First-principles data

We ran PBEsol (partly with r²SCAN force constants) + T-matrix and Boltzmann transport on a Zr dopant on a Ga site (ZrGa) in α-gallium sesquioxide (No. 167) (defects of charge +1, no scattering by free electrons or holes, mean over crystal directions) (remark: the same calculation in r2SCAN missed its lab check on dopants that give free carriers; the defect's scattering is probably a little low) and found that its critical defect concentration for a 10% drop in κ$_L$ at room temperature is 1.4e+20 per cm³.